Simulation summary

BaTi2N3 (Immm) / LDA (remark: doubtful: it includes the strain energy of another functional's geometry) / E_form -1.67 eV atom⁻¹
Ca2AlVO6 (Fm-3m) / PBEsol / compression modulus 192 GPa
ScCuOS (P4/nmm) / r2SCAN (remark: doubtful) / conduction-band effective mass 1.64 m_e
AgCd2GaS4 (I-42m) / PBEsol / compression modulus 66 GPa
Hf3GeSn2 (P3m1), fixed Pb3GeSn2 cell / LAK (remark: doubtful: a control may not isolate what it is meant to, or may not be quite as described) / N(E) within ~0.2 eV of EF 0.839 states/eV per atom
ordered Sr0.5Ca0.5O (I41/amd) / PBEsol / isotropic aggregate VS 3.926 km s⁻¹ / elastic-constant Debye temperature TD 522.6 K
CoPtSe4 (P2/m), -1.5% uniaxial strain along [010] / r2SCAN+rVV10 / frequency of the lowest Γ-point optical mode (negative values denote imaginary frequencies) 115.4 cm⁻¹
Ga2Te2BrI (Cm) / HSE06+D3 / frequency of the lowest Γ-point optical mode (negative values denote imaginary frequencies) 29.91 cm⁻¹
MgAg2SnSe4 (I-42m) / PBEsol / compression modulus 52 GPa
BaZnPt2O6 (Amm2) / PBEsol (remark: without LO-TO splitting) / top zone-centre optical mode 679 cm⁻¹
half-Heusler NbIrGe (F-43m) / PET-OMat-S (machine-learned potential) / Hill shear modulus 71.17 GPa / VRH Young's modulus 189.7 GPa / elastic stiffness c11 263.8 GPa / elastic stiffness c12 152.1 GPa / elastic stiffness c44 83.70 GPa / νH 0.333
Hf2Nb2NiPd (P4mm) / HSE06 / N(E) within ~0.4 eV of EF 0.612 states/eV per atom